Simulation summary

One impact of a neutral 50 eV Ne atom on fluorinated monoclinic HfO2(-111), with 18.3 F per nm² (incident along the normal, aimed at a point 0.1 Å from the highest Hf atom, on a line that passes 0.54 Å from F 1.8 Å above the top and 0.10 Å from Hf at the top, slab at 0 K) was studied in r²SCAN molecular dynamics (remark: one trajectory, not a mean), where its max. Ne depth relative to the highest host atom (positive below, negative above) equals -1.35 Å, its minimum projectile–F distance along the trajectory equals 1.14 Å, its minimum projectile–Hf distance along the trajectory equals 2.02 Å, its minimum projectile–O distance along the trajectory equals 1.58 Å, its maximum recoil energy of any O target atom equals 4.15 eV and its maximum recoil energy of any Hf target atom equals 0.90 eV.